At the HSEsol level, AlAs2Na3 [Ibam] shows a net magnetic moment of 0.0 μB/atom.
According to r2SCANh, defect chalcopyrite cadmium gallium telluride has a net magnetic moment of 0.0 μB/atom.
According to DFT (r2SCAN), NO2Sc3 [Immm] has a net magnetic moment of 0.0 μB/atom.
At the DFT (r2SCAN) level, CePtSi2 [Cmcm] shows a net magnetic moment of 0.0 μB/atom.
According to DFT (LDA), Ru2Si [Pnma] has a net magnetic moment of 0.0 μB/atom.
At the r2SCAN+rVV10 level, HgIn4Te3 [I4/mcm] shows a net magnetic moment of 0.0 μB/atom.
At the DFT (r2SCAN) level, Ag2CaGe2 [I4/mmm] shows a net magnetic moment of 0.0 μB/atom.
At the r2SCANh level, Mg3TeO6 [R-3] shows a net magnetic moment of 0.0 μB/atom.
At the DFT (r2SCAN) level, MoNb2W [Fm-3m] shows a net magnetic moment of 0.0 μB/atom.
According to hybrid DFT (HSE06), AgGaS3Zn [Cm] has a net magnetic moment of 0.0 μB/atom.
At the DFT (r2SCAN) level, La2Ni4AlSi3 [P-4m2] shows a net magnetic moment of 0.0 μB/atom.
According to r2SCAN+U+rVV10, CuO4V [Imma] has a net magnetic moment of 0.0 μB/atom.
At the DFT (r2SCAN) level, Ca2LaRh [Pnma] shows a net magnetic moment of 0.0 μB/atom.
At the DFT (r2SCAN) level, Al6WO12 [R-3] shows a net magnetic moment of 0.0 μB/atom.
At the DFT (r2SCAN) level, Pd2Pr3Rh7 [R-3m] (remark: 4f moments left out) shows a net magnetic moment of 0.0 μB/atom.
At the r2SCAN+U level, iron(II) pyrophosphate (Fe2P2O7) [P2_1/c] shows a net magnetic moment of 0.0 μB/atom.